First-principles data

r²SCAN-D4//ωB97X-D3(BJ) predicts that the gas-phase oxidative addition of SiH4 to Mo(CO)5 to form MoH(SiH3)(CO)5 (remark: the same calculation in ωB97M-V missed its lab check on transition metals' reaction enthalpies; a species has a lower, rearranged form) has a heat of reaction ΔH at 298 K of -16.3 kJ/mol. PW6B95-D3(BJ)//ωB97X-D3(BJ) gives the homogeneous gas-phase protolytic reaction between RhCl3 and CH3OH producing Rh(CH3O)Cl2 and HCl (remark: the same calculation in ωB97M-V missed its lab check on transition metals' reaction enthalpies; a ground state's spin is unsure) a heat of reaction ΔH at 298 K of 17.0 kJ/mol. ωB97M-V//PBE0-D3(BJ) in PySCF gives the gas-phase reaction C2H4 → CH2CH + H a ΔH_rxn at 298 K of 462.2 kJ/mol. r²SCAN-D4//ωB97X-D3(BJ) gives the gas-phase ligand exchange WF6 + TiCl4 → WClF5 + TiCl3F (remark: not checked against measurements) a heat of reaction ΔH at 298 K of 12.8 kJ/mol. r²SCAN-D4//PBE0-D3(BJ) gives the gas-phase reaction TeH(OtBu) → TeH(OH) + Me2C=CH2 (remark: not checked against measurements) a heat of reaction at 298 K (ΔH, negative if exothermic) of 69.6 kJ/mol. ωB97M-V//PBE0-D3(BJ) predicts that the gas-phase reaction Mn(acac)2 + H2O → Mn(OH)(acac) + Hacac (acac: acetylacetonato) (remark: not checked against measurements) has a heat of reaction at 298 K (ΔH, negative if exothermic) of 109.0 kJ/mol, a Gibbs free energy change of the reaction at 298 K and 1 bar of 92 kJ/mol, a Gibbs free energy change of the reaction at 500 K and 1 bar of 79 kJ/mol and a Gibbs free energy change of the reaction at 700 K and 1 bar of 66 kJ/mol. ωB97M(2)//PBE0-D3(BJ) predicts that the gas-phase reaction Al(N(CH3)2)2(dmap) → Al(CH3N(CH2)CH2CH(CH3)O)(N(CH3)2) + HN(CH3)2 (dmap: 1-dimethylamino-2-propoxide) (remark: not checked against measurements) has a ΔH_rxn at 298 K of 190.6 kJ/mol. r²SCAN-D4//PBE0-D3(BJ) gives the gas-phase reaction AlH(CH3)I → AlH(CH3) + I (remark: not checked against measurements) a ΔH_rxn at 298 K of 348.1 kJ/mol.